DFT results

La4CoBi2 in P21/m was studied in BEEF-vdW, where its theoretical Eg equals 0.00 eV. Hf2Sc4CuAu in Pmmm was studied in PBEsol, where its theoretical Eg equals 0.00 eV. Within r²SCAN-L, Ca4NiCu3 in Pmm2 is found to have a theoretical Eg of 0.00 eV. Within PBEsol+SOC, PdNi2CoIn2 in Cmmm is found to have a theoretical Eg of 0.00 eV. Within M05, K2NaLaF6 in I4/m (+1.5% equibiaxial strain in (001), other strain components zero) is found to have a theoretical Eg of 8.99 eV. Within DSH, PbNb2O2F8 in P-1 is found to have a theoretical Eg of 7.77 eV. V2NbB4 in Immm (on the lattice of Zr2NbB4) was studied in PBEsol, where its theoretical Eg equals 0.00 eV. Within r2SCAN, SrFe2Se4 in I4/m ((001)-plane biaxial strain: +0.8%) is found to have a theoretical Eg of 0.00 eV. Within PBE0, Ca2B2SiO7 in P-421m (-1% uniaxial strain parallel to [100]) is found to have a theoretical Eg of 8.47 eV. Within B1WC, Cs2PbTe2 in Ibam ((001)-plane biaxial strain: +2.4%) is found to have a theoretical Eg of 2.27 eV. Within r2SCAN, Ni3Pt5Si4 in I-42m (I-42m configuration, 42% heteroatomic pairs) is found to have a theoretical Eg of 0.00 eV. C4H5N3Se5 in P-1 was studied in r²SCAN0, where its theoretical Eg equals 2.56 eV.